Task: estimate the B3LYP-D4/C-PCM with no outer waters result for aqueous [WO2(C6H4O2)2]²⁻ (distorted octahedral, singlet, ligand bound by 4 phenolic O; ligand, in any protonation state: catecholate).
Answer: shortest bond length from W to the ligand's phenolic O 2.002 Å, longest bond length from W to the ligand's phenolic O 2.148 Å and bond length from W to oxo 1.765 Å